Mo-doped α-Ga2O3 (R-3c) with 3.12% of the Ga sites substituted (1.3×10²¹ cm⁻³) (periodically repeated neutral dopants, lattice constants fixed at the undoped r2SCAN values, no SOC) was studied in LAK on r2SCAN geometries (remark: not checked against measurements), where its doping-induced valence band edge shift (aligned at the host cores) equals -0.032 eV, its VBM spectral weight equals 96 %, its Mo character of the VBM equals 0.1 %, its valence-band-edge spin splitting ΔE_v (minority − majority) equals 0.011 eV, its E_C(doped) − E_C(undoped) with the host cores aligned equals 0.103 eV and its unfolded spectral weight of the conduction band minimum equals 97 %.
Within LAK on r2SCAN geometries, MgZnO2, Pmc2₁ phase, with 6.25% of Zn replaced by Hf (1.3 × 10^21 cm^-3) (non-SOC calculation, ordered alloy host at its undoped r2SCAN lattice constants, periodic neutral impurity array) (remark: not checked against measurements) is found to have a doping-induced valence band edge shift (aligned at the host cores) of -0.060 eV, a VBM spectral weight of 81 % and a Hf character of the VBM of 0.1 %.